{"compound": "RuCp2 on bare Rh(111)", "system": "not dissociated, surface concentration 1.01E14 cm-2", "method": "rev-vdW-DF2", "remark": "partly dissociated, with a bond stretched by over 18%; at best metastable, as a reacted form is lower in r2SCAN+rVV10", "shortest bond from adsorbate Ru to surface Rh [Å]": 2.48}